crystal; space group; case; functional; remark; result
Sr-Pd-Pt-Bi compound SrPdPtBi₂; P2₁/m, No. 11; -; r²SCAN+rVV10; -; "density 10.66 g/cm³; energy above competing phases 22 meV/atom; cohesive energy 4.14 eV/atom; states at Fermi level 0.43 per eV per atom"
HfS₂/MoSi₂N₄ heterobilayer; -; -; r²SCAN+rVV10 with HSE06 band edges; -; electron barrier from the lower sheet into the upper -1.32 eV
YZn(111)/Cr₂AlC(0001), coincidence cell 2; -; -; r²SCAN+rVV10; -; "work of separation 3.38 J/m²; shortest distance across 2.48 Å; contact potential -1.00 eV"
Pnma LaAsTe(100) on P-62m CaAgAs(10-10); -; -; r²SCAN+rVV10; -; "work of separation 1.41 J/m²; shortest distance across 2.45 Å; interface dipole -0.0239 eV"
P-31m Ta2N(11-2-1) on P-6m2 NbN(10-10); -; -; r²SCAN+rVV10; -; "work of separation 4.33 J/m²; shortest distance across 2.01 Å; contact potential -1.32 eV"
GaAs₁₋ₓSbₓ (x = 0.25)–Al₀.₇₅Ga₀.₂₅As₀.₄₃₇₅Sb₀.₅₆₂₅ heterointerface on a (001) AlAs₀.₅Sb₀.₅ substrate; -; -; HSE06 with spin–orbit coupling; -; "electron barrier from the first layer into the second 0.739 eV; hole barrier from the first layer into the second 0.245 eV; calculated first layer's gap 0.527 eV; calculated second layer's gap 1.51 eV"
MoSe₂/HfS₂ heterobilayer; -; -; r²SCAN+rVV10 with HSE06 band edges; this method failed a lab check: barrier for holes; hole barrier from the lower sheet into the upper -1.23 eV
Ir(001) on a Nb₂O₅(111) substrate; -; -; r²SCAN+rVV10; -; spacing 1.82 Å
SmRh(100)/trigonal GeO₂(101̄1), coincidence cell 2; -; -; r²SCAN+rVV10; -; shortest distance across 2.28 Å
Pm-3m BaZrO3(100) on P42/mnm NiF2(100); -; -; r²SCAN+rVV10; -; "work of separation 1.06 J/m²; shortest distance across 2.03 Å; interface dipole -2.05 eV"
TmIn₃(100)/rhombohedral CuAlO₂(011̄2); -; -; r²SCAN+rVV10 with HSE06 band edges; "this method failed a lab check: a barrier's change between two metals on one substrate; 4f levels left out"; "electron barrier 1.17 eV; hole barrier 2.32 eV"
KInTe₂(110)/SrIn₂P₂(0001); -; -; r²SCAN+rVV10; -; "work of separation 0.530 J/m²; shortest distance across 3.05 Å; interface dipole -2.19 eV"
MoₓW₁₋ₓS₂ (x = 0.25)/HfS₂ heterobilayer; -; -; r²SCAN+rVV10; -; "binding energy 15.9 meV/Å²; spacing 3.34 Å; interface dipole -0.0360 eV"
α-W(110)/Ca₃SiO(001); -; -; r²SCAN+rVV10; this method failed a lab check: work of separation; work of separation 1.39 J/m²
Cr(110)/hexagonal CdS(101̄0), coincidence cell 3; -; -; r²SCAN+rVV10 with HSE06 band edges; this method failed a lab check: a barrier's change between two metals on one substrate; "electron barrier 0.112 eV; hole barrier 2.08 eV"
P42/mnm MgF2(100) on Fm-3m CaO(100); -; -; r²SCAN+rVV10 with HSE06 band edges; -; "valence offset (film less substrate) -5.81 eV; conduction offset (film less substrate) -1.49 eV"
Pbcm CaNb2O4(100) on F-43m InAs(100); -; -; r²SCAN+rVV10 with HSE06 band edges; -; "valence offset (film less substrate) 0.327 eV; conduction offset (film less substrate) 2.13 eV"
Lu(101̄1)/MgWO₄(010); -; -; r²SCAN+rVV10 with HSE06 band edges; this method failed a lab check: a barrier's change between two metals on one substrate; "electron barrier 0.207 eV; hole barrier 4.61 eV"
Al(110)/Ag₃AsS₃(112̄0); -; -; r²SCAN+rVV10 with HSE06 band edges; this method failed a lab check: a barrier's change between two metals on one substrate; "electron barrier 0.926 eV; hole barrier 0.850 eV"
Fe₃C(010)/B₆O(101̄1); -; -; r²SCAN+rVV10 with HSE06 band edges; this method failed a lab check: a barrier's change between two metals on one substrate; "electron barrier 0.911 eV; hole barrier 1.89 eV"
Cu(100)/ScNbO₄(010); -; -; r²SCAN+rVV10 with HSE06 band edges; this method failed a lab check: a barrier's change between two metals on one substrate; "electron barrier 0.929 eV; hole barrier 4.21 eV"
MgO(100) on a CsBr(100) substrate; -; -; r²SCAN+rVV10 with HSE06 band edges; -; "valence offset (film less substrate) 1.75 eV; conduction offset (film less substrate) 2.88 eV"
NaYS₂(0001) on a CaS(100) substrate, coincidence cell 2; -; -; r²SCAN+rVV10 with HSE06 band edges; -; "valence offset (film less substrate) 0.728 eV; conduction offset (film less substrate) 0.514 eV"
I41/amd Sn(100) on I4/mcm Ni2B(101), fit 2; -; -; r²SCAN+rVV10; -; "work of separation 2.63 J/m²; shortest distance across 2.40 Å; contact potential -0.824 eV"
Zn4Se3S; P-43m; -; HSE06 with spin-orbit coupling where it matters, at 300 K; -; density-of-states mass of the electrons in HSE06 0.15 mₑ
Rb₂SiAs₂ (130); Ibam, No. 72; -; r²SCAN; -; surface energy 0.21 J/m2
cubic CuI(110) on a hexagonal MoTe₂(0001) substrate, coincidence cell 2; -; -; r²SCAN+rVV10 with HSE06 band edges; -; "valence offset (film less substrate) -0.448 eV; conduction offset (film less substrate) 0.899 eV"
Fm-3m DyH2(110) on Fm-3m CoSi2(110), fit 4; -; -; r²SCAN+rVV10; -; "work of separation 2.66 J/m²; shortest distance across 1.68 Å; contact potential -3.16 eV"
V₂O₅(001)/CaO₂H₂(0001); -; -; r²SCAN+rVV10; -; "work of separation 0.260 J/m²; shortest distance across 2.36 Å; interface dipole 2.32 eV"
Ti₅Si₃(101̄0)/CaNb₂O₆(010); -; -; r²SCAN+rVV10 with HSE06 band edges; this method failed a lab check: a barrier's change between two metals on one substrate; "electron barrier 0.725 eV; hole barrier 4.56 eV"
Pt(111)/Ba₃W₂O₉(011̄2); -; -; r²SCAN+rVV10 with HSE06 band edges; this method failed a lab check: a barrier's change between two metals on one substrate; "electron barrier 2.20 eV; hole barrier 2.73 eV"
delta′-Ti2N; I41/amd; (101) surface; r²SCAN; -; surface energy 2.62 J/m2